r2SCAN+rVV10 run on orthorhombic Ni3RuSb3 in Cmcm finished: formation energy per atom = -0.11 eV atom⁻¹
DFT-r2SCAN run on orthorhombic GaTa3O9 in Amm2, no spin finished: ρ_calc = 7.41 g/cm³, E_coh = 6.87 eV atom⁻¹
DFT-r2SCAN run on orthorhombic MnTh2N3 in Immm finished: highest magnetic moment on any atom = 2.39 μ_B, magnetisation μ_0M = 0.00 T, absolute value of the spin polarization at E_F = 0.00 %, energy by which FM order is favored over the best competing order = -74.6 meV per magnetic atom
r2SCAN+rVV10 run on monoclinic aluminium telluride in Cc finished: net magnetic moment μ = 0.00 Bohr magnetons per atom
DFT-r2SCAN run on monoclinic Mg2VO4 in Cm finished: atomic volume = 10.4 Å3/atom
DFT-r2SCAN run on tetragonal MnTiN in P4/nmm finished: bulk elastic modulus = 156 GPa
r2SCAN+rVV10 run on hexagonal LaMg3N3 in P63/mmc finished: calculated smallest valence-to-conduction band separation at the same k-point = 1.97 eV
DFT-r2SCAN run on BaZr3O4N2 in C2/m finished: ρ_calc = 4.70 g/cm³, formation energy with respect to competing phases = 185 meV/atom, E_coh = 6.82 eV atom⁻¹
DFT-HSE06 run on monoclinic SrMnFe3O7 in C2 finished: calculated band-gap energy = 2.95 eV
DFT-r2SCAN run on monoclinic Sm2SiO5 in C2/c (remark: 4f moments left out) finished: net magnetic moment μ = 0.00 Bohr magnetons per atom
r2SCAN+rVV10 run on RuWO6 in R-3 finished: net magnetic moment μ = 0.00 Bohr magnetons per atom
DFT-r2SCAN run on ZrTi3Mn4Fe4 in P-4m2 finished: bulk elastic modulus = 121 GPa